tetragonal barium magnesium silicide (BaMg4Si3) [P4/mmm, #123]; r2SCAN; permittivity at 633 nm (ε1): 22; permittivity at 633 nm (ε2): 16
cubic cobalt tin germanide (CoSnGe) [F-43m, #216]; r2SCAN; states at Fermi level with spin-orbit coupling: 0.48 per eV per atom
trigonal Ac2PH2Cl [P-3m1, #164]; r2SCAN; nearest neighbours (Ac–H): 2.50 Å; nearest neighbours (H–Cl): 3.07 Å; nearest neighbours (Ac–P): 3.10 Å
PrPm2In3Te6 [C2/m]; r2SCAN+rVV10; volume: 34.7 Å³ per atom
orthorhombic Sr-Pd-Ag compound Sr3Pd2Ag9 [Immm, #71]; r2SCAN; volume: 22.0 Å³ per atom
triclinic yttrium manganese bromide (Y6MnBr10) [P-1, #2]; r2SCAN+rVV10; largest spin moment within a sphere: 2.64 μB
tetragonal iridium indium silicide (Ir2InSi2) [I4/mmm, #139]; r2SCAN; permittivity at 633 nm (ε1): 0.58; permittivity at 633 nm (ε2): 10
Pd2Sn8Sb [P1]; r2SCAN; electrons per atom (filled shells, Pd 4d): 9.3; band centre from the Fermi level (filled shells, Pd 4d): -3.63 eV; electrons per atom (filled shells, Sn 5s): 1.5; band centre from the Fermi level (filled shells, Sn 5s): -7.05 eV; electrons per atom (filled shells, Sn 5p): 2.4; band centre from the Fermi level (filled shells, Sn 5p): -3.25 eV
Pb2Mg(BO3)2 [C2/m]; r2SCAN + SOC; valence spin splitting: 0.00 meV; valence spin splitting coefficient α: 0.00 eV Å; conduction spin splitting: 0.00 meV; conduction spin splitting coefficient α: 0.00 eV Å
Cu8GaAl2 [C2/m]; r2SCAN (remark: metallic, and in good metals electrons carry most of the heat); bulk over shear modulus: 3.05; longitudinal sound speed: 5.21 km/s; transverse sound speed: 2.49 km/s; mean sound speed: 2.80 km/s; Debye temperature: 362 K; minimum lattice thermal conductivity: 1.1 W/(m K)
triclinic V(SO4)F [P-1, #2]; r2SCAN+U; electron density of states mass: 3.8 m_e; effective density of conduction states at 300 K: 1.8e+20 per cm³; distance to the next conduction band of its spin: 0.20 eV; distance to the conduction bottom of the other spin: 1.27 eV; hole mass: 3.5 m_e; hole density of states mass: 2.5 m_e
monoclinic calcium copper thorium sulfide (Ca2Cu2ThS5) [C2/m, #12]; r2SCAN shifted to the HSE06 gap; calculated onset above band gap: 0.19 eV; onset of direct absorption at 10 per μm: 3.31 eV; direct absorption at 589 nm: 1.7 per μm; efficiency of an ideal solar cell 0.5 μm thick by direct absorption: 19.9 %